Computed values

freestanding Hf0.5Zr0.5O2 membrane with (110) faces and 6 cation layers, derived from the tetragonal P42/nmc polymorph, indices in the a, b, c = 3.6, 3.6, 5.2 Å setting, Hf/Zr alternating plane by plane, after adsorption of 3 H2O per side per 26 Å² cell
functional: r2SCAN on r2SCAN+rVV10 geometries
remark: the same calculation in r2SCAN+rVV10 missed its lab check; the bare film is only metastable
mean H2O uptake energy per molecule, relative to the adsorbate-free film (negative if downhill): -1.373 eV

Pca2_1 ZrO2 (101) slab in vacuum (8 cation layers), peroxide-type oxygen adsorption on both sides, 3 O per side per 37 Å² cell, polar c-axis
functional: r2SCAN+rVV10
remark: not checked against measurements; includes the effect of the field from its faces' net charge; the bare film is only metastable
peroxide formation energy per added O, referenced to the clean slab and O2 (negative = exothermic): 0.158 eV